Formula & Symmetry & System & Method & Remark & Maximum zone-center phonon frequency (no LO-TO splitting) [1/cm] \\
\hline
Ge3 Nb2 Si3 Zr1 & C2 & - & SevenNet-l3i5 (machine-learned potential) & without LO-TO splitting & 368 \\
SrLaFe2O5 & P4/mmm & - & DFT (PBEsol) & without LO-TO splitting & 549 \\
TaCu5 & C2/m & - & MACE-MPA-0 (machine-learned potential) & without LO-TO splitting & 213 \\
Cs2CuAuCl6 & I4/mmm & - & GAM & without LO-TO splitting & 344 \\
HfTiO4 & P-421m & +1.6% biaxial strain in the (001) plane & DFT (PBEsol) & without LO-TO splitting & 771 \\
Ag3Zn8 & C2/m & - & DFT (PBEsol) & without LO-TO splitting & 183 \\
Hf3Nb4N7 & C2/m & - & DFT (PBEsol) & without LO-TO splitting & 648 \\
Ga1 Ge1 P1 Se1 & P3m1 & - & rev-vdW-DF2 & without LO-TO splitting & 354 \\
Co2 In1 Mn1 & Fm-3m & - & DFT (PBEsol) & without LO-TO splitting & 250 \\
O7 Si2 V2 & Fd-3m & - & DFT (PBEsol) & without LO-TO splitting & 915 \\
Cs2 Se4 U1 & I4/mmm & - & SevenNet-0 (machine-learned potential) & without LO-TO splitting & 235 \\
Co2 Fe3 Ni5 & P3m1 & - & EAM (force field) & without LO-TO splitting & 303 \\